Calculated properties

## Pd2GeSi (Pmc21, orthorhombic)
PBEsol results
unit cell dimension a: 3.519 Å
b-axis length: 6.146 Å
cell length c: 5.620 Å
theoretical density: 8.568 g cm⁻³
mean NN distance: 2.452 Å
smallest first-neighbour distance of palladium: 2.419 Å

## FeCo3 (Cmmm, orthorhombic), -1.2% biaxial strain in the (001) plane
revTPSS results
mean density of states in a window of roughly ±0.2 eV centred on E_F: 0.889 states/eV per atom
average electron speed at the Fermi level: 3.343 10⁵ m/s
spin polarization around the Fermi energy: -64.71 %
highest spin magnetic moment among all atomic sites: 2.484 μB